Calculated properties

Pt2Cu3Al2 (space group R3m), (11-20) surface, 6.9 Å film by GGA-PBEsol -> electron work function 4.69 eV
MoGaO3 (space group C2/c), (001) surface, 7.8 Å film by HSE (remark: not the ground state; doubtful) -> theoretical electronic band gap 1.36 eV
Ta3AsP2 (space group P-6m2), bismuth-on-phosphorus substitution, 1 in 8 by LDA (remark: doubtful: it includes the strain energy of another functional's geometry) -> substitutional energy 4.30 eV
LiTl2TiCl6 (space group R-3), (10-10) surface, 4.0 Å film by LDA -> max. atomic spin moment ms 0.774 μB
La3RhAg2In3 (space group P31m), neutral indium on the silver site, 27-atom cell, from the pure elements by r²SCAN -> E_f -0.52 eV
Si5Ge3Sn2 (space group Cm) by PET-OMAD-S (machine-learned potential) -> bulk modulus 67 GPa
CaPdAs2 (space group Cmcm), (001) surface, 9.3 Å film by BLYP -> electronic density of states near the Fermi level (within about 0.2 eV) 0.555 states/eV per atom
NiHfAs2 (space group P4/nmm), (100) surface, 7.6 Å film by HISS -> theoretical electronic band gap 0.00 eV